Simulation summary

HSE06 ΔSCF on r2SCAN+rVV10 geometries predicts that an F atom (bonded to Xe, and to In of the surface) of intact adsorbed XeF2 on bare amorphous InGaZnO4 (coverage 0.86 per nm²) (remark: its lab check passed, but had no case like this; one small patch, and a learned potential made the glass; at best metastable, as a reacted form is lower; less sure, as electrons probably drifted into a level that the hole pulls down) has a core-level F 1s binding energy (from the vacuum level of the adsorbate-free surface, calibrated to one measured line) of 691.20 eV.

PBEsol predicts that diffusion of interstitial Mn in monoclinic HfO2 (path: the lowest for long-range travel within one plane, charge +3) (remark: a rival form or path lies close; the supercell may bias an open shell's anisotropy; not checked against measurements) has a slope of the migration barrier with tensile biaxial strain in the (001) plane of -24 meV/% and a slope of the migration barrier with tensile strain under uniaxial stress along [100] of -74 meV/%.

PBE0-D3(BJ)//ωB97X-D3(BJ) predicts that the gas-phase dissociative ionization e⁻ + SiMe3Cl → SiMe3⁺ + Cl + 2 e⁻ (remark: not checked against measurements) has a thermochemical threshold energy at 0 K of 11.18 eV.

RPBE//rev-vdW-DF2 gives ε-Ti2N (remark: not checked against measurements) a harmonic free energy of formation at 200 °C (from solid Ti and N2 gas at 1 bar) of -1.012 eV/atom, a harmonic free energy of formation at 300 °C (from solid Ti and N2 gas at 1 bar) of -0.976 eV/atom and a harmonic free energy of formation at 400 °C (from solid Ti and N2 gas at 1 bar) of -0.940 eV/atom.

r2SCAN-D4//ωB97X-D3(BJ) gives the gas-phase dissociation SnHMe2 → SnHMe + CH3 (remark: not checked against measurements) a bond dissociation energy at 0 K of 1.67 eV.

r2SCAN+rVV10 predicts that a regular Si-O bond near the interface of orthorhombic Hf0.5Zr0.5O2(100) on amorphous SiO2 (0.6 Å into the amorphous SiO2 from interface 1, total charge 0, reaction: among the atoms of Si-O + HF, a step that breaks Hf-O, Hf-O, Si-O, Si-F and O-H and forms Hf-O, Hf-O, Si-F, Si-O and O-H) (remark: one path at one site in one model; may include a change elsewhere in the stack; not checked against measurements) has an energy of the initial state relative to the neutral site alone and HF in the gas of -1.21 eV and an energy of the final state relative to the neutral site alone and HF in the gas of 0.76 eV.

r2SCAN on r2SCAN+rVV10 geometries gives a Br atom (bonded to Br, and to N of the surface; accepting an H bond from N) of intact adsorbed Br2 on β-Si3N4 (0001) with surface densities of 6.0 nm⁻² for NH2 and 6.0 nm⁻² for NH (adsorbate coverage of 0.67 per nm²) a Bader charge of Br (ground state) of 0.03 e.

HSE06 on r2SCAN+rVV10 geometries predicts that La-doped zinc-blende Al0.83Sc0.17N (2.08% of cations replaced) (cell and ions relaxed to zero stress, single Al39Sc8LaN48 SQS cell) (remark: this method missed its lab check) has a calculated band gap (counting any defect levels) of 3.8 eV.

r2SCAN + SOC + Boltzmann transport with a constant mean free path predicts that YCuP2 (space group P4/nmm) (r2SCAN-relaxed structure) (remark: the same calculation in r2SCAN missed its lab check; the mean Hall coefficient's sign depends on the scattering that is assumed; so anisotropic that a polycrystal's value can lie far from the mean; numerically unsure, as it hardly conducts in one direction) has an ordinary weak-field Hall coefficient at 295 K (negative if electron-like) (field along a) of 1.30 ×10⁻¹⁰ m³/C, an ordinary weak-field Hall coefficient at 295 K (negative if electron-like) (field along c) of 2.04 ×10⁻¹⁰ m³/C and an ordinary weak-field Hall coefficient at 295 K (negative if electron-like) (averaged over directions) of 1.55 ×10⁻¹⁰ m³/C.

binary-encounter-Bethe (BEB) theory on Hartree-Fock orbitals with an ωB97M-V threshold gives gaseous BaI (name: barium monoiodide) (remark: not checked against measurements; too low, as an outer core shell is left out) an electron-impact ionization rate coefficient (Maxwellian electrons, kT = 2 eV) of 7.4e-15 m³/s, an electron-impact ionization rate coefficient (Maxwellian electrons, kT = 3 eV) of 2.3e-14 m³/s, an electron-impact ionization rate coefficient (Maxwellian electrons, kT = 5 eV) of 6.8e-14 m³/s and an electron-impact ionization rate coefficient (Maxwellian electrons, kT = 10 eV) of 1.8e-13 m³/s.

rev-vdW-DF2 gives an ordered monolayer of the phosphonic acid C10H6F17O3P (R-PO(OH)2 → RPO3* + H2, R = 1H,1H,2H,2H-perfluorodecyl) on bare Ru(0001) (2.65 molecules per nm², 1 per cell) (remark: not checked against measurements) a reaction energy per molecule (from the uncoated surface and the gas, negative if favourable) of -2.50 eV, a reaction energy per area (from the uncoated surface and the gas, negative if favourable) of -6.6 eV/nm² and a work function of the uncoated surface of 5.35 eV.

rev-vdW-DF2//r2SCAN+rVV10 predicts that SiMe3(NMe2) adsorbed on bare bixbyite Y2O3(111) (coverage 0.52 per nm², intact) (remark: not checked against measurements) has an adsorption energy (negative if bound) of -1.15 eV.

HSE06 on r2SCAN geometries gives a Zn atom (bonded to 5 O; 3.30 Å from the defect) at interstitial H (charge +1; as a hydroxyl; nearest metals Zn at 2.3 Å, In at 2.6 Å, In at 2.7 Å, In at 2.7 Å and Zn at 3.0 Å) in amorphous In-Ga-Zn-O (In:Ga:Zn = 5:1:3) (remark: such values missed their lab check; a learned potential made the glass) a quadrupole coupling C_Q of ⁶⁷Zn of 16.8 MHz.

PBEsol on rescaled r2SCAN geometries (VASP) gives Sn on Ge's site at the I3 (T2) stacking fault on (0001) in Ge (space group P63/mmc) (charge 0) (remark: not checked against measurements) a segregation energy (on the site nearest the fault plane, negative if bound) of 0.009 eV.

r2SCAN+rVV10 gives an O atom (bonded to S) of intact adsorbed SOCl2 on bare CoSi2(111) slab whose topmost trilayer is Si–Co–Si (adsorbate coverage of 0.91 per nm²) (remark: at best metastable, as a reacted form is lower) a bond length O-S of 1.44 Å and a height above the adsorbate-free surface's top heavy atom of 2.5 Å.

r2SCAN predicts that AlN (space group P63mc) (wurtzite, uniaxial compression along [10-10], all other stress components relaxed) has a stiffness of the softest long-wavelength acoustic wave (at 12% compressive strain) of 32.9 GPa.

r2SCAN predicts that a free-standing 0.63 nm thick (110) film of RhAl (space group Pm-3m) (3 atomic layers, with 8 H atoms/nm² adsorbed in an ordered layer on the top face) has a density of states at the Fermi level (per atom of the conductor) of 0.414 states/(eV atom).

harmonic transition-state theory on RPBE//rev-vdW-DF2 predicts that the reaction cyclo[CH(CH2CH3)CH2CH2CH2CH2]* → cyclo[C(CH2CH3)CH2CH2CH2CH2]* + H* on Si-terminated IrSi(011) (axes b < a < c) has a log10 of the backward rate constant in s⁻¹ (300 °C, per site at unit coverages) of 0.1 and a log10 of the reaction probability per collision from the gas (300 °C) of -20.8.

r2SCAN+rVV10 predicts that the reaction H* + H* → H2(g) (recombinative desorption) at two bonded surface atoms (Ge-H and Ge-H) on H-terminated Si(110) (A = 1.25 nm² per surface cell) (remark: not checked against measurements; other bonds change too; the surface rearranged as it relaxed) has a reaction energy (to the separated products) of 1.53 eV, a reaction energy (to the adsorbed products, before desorption) of 1.48 eV and a desorption energy of the gaseous product of 0.05 eV.

optB88-vdW//r2SCAN+rVV10 predicts that the reaction [C5H7O2]* + Mo(PhEt)2 → [C5H7O2]Mo(PhEt)* + PhEt (Mo(PhEt)2 = bis(ethylbenzene)molybdenum) at a full inhibitor layer of acetylacetone (enol) (bound by Hacac + OH* → C5H7O2* + H2O; 3.6 per nm²), less one molecule per cell, on a-Al2O3 with a surface OH coverage of 7.2 per nm² (A = 1.11 nm² per cell) (remark: not checked against measurements; a lower path may exist; crowded by its periodic images; from a constrained structure, not a true saddle; one patch of a glass that a learned potential made; the slab has a lower form) has an activation barrier (from the adsorbed state) of 2.85 eV.

ωB97M(2) with measured sublimation enthalpies and rev-vdW-DF2's formation energy of the solid gives the reaction Ni(iPr-dad)2(g) + 2 SiH4(g) → NiSi2(s) + 4 CH3CN(g) + 4 C2H4(g) + 6 H2(g) (iPr-dad: 1,4-diisopropyl-1,4-diazabutadiene) (remark: the same calculation in ωB97M-V missed its lab check) a reaction enthalpy at 298 K of 4.11 eV.

RPBE//rev-vdW-DF2 gives the Ti(CH3NCH2)/TiSi(210) adsorption system (Si-terminated surface, crystal axes chosen so that b < c < a) (remark: the same calculation in rev-vdW-DF2 missed its lab check) a formation energy (against Ti(s), CH4(g), NH3(g) and H2(g)) of 2.82 eV.

r2SCAN-D4//PBE0-D3(BJ) gives the gas-phase reaction Ti(C5Me5)(OMe)3 + H2 → Ti(C5Me5)H(OMe)2 + MeOH (remark: not checked against measurements) a reaction enthalpy at 298 K of 133.4 kJ/mol.

LAK on r2SCAN geometries gives an In atom (bonded to 7 O at 2.15 to 2.40 Å) in amorphous In-Ga-Zn oxide (In:Ga:Zn = 4:2:3) (defect-free, quenched sample 3) (remark: such values missed their lab check, which had only other elements; a learned potential made the glass) a quadrupole coupling C_Q of ¹¹⁵In of -121 MHz.